Calculated properties

Calculations on an O vacancy near the interface of HfO2/SiO2 on Si(001) (0.3 Å into the Si from interface 1, the upper (001) face of Si against SiO2, total charge 0, reaction: among the atoms of Si-Si + HCl, a step that breaks Si-Si, Hf-Cl and O-H and forms Si-H, Si-Cl and Si-H) with RPBE (remark: one path at one site in one model; an end point may not be fully relaxed; the path dips below its end; not checked against measurements) yield an energy of the final state relative to the neutral site alone and HCl in the gas of 0.83 eV.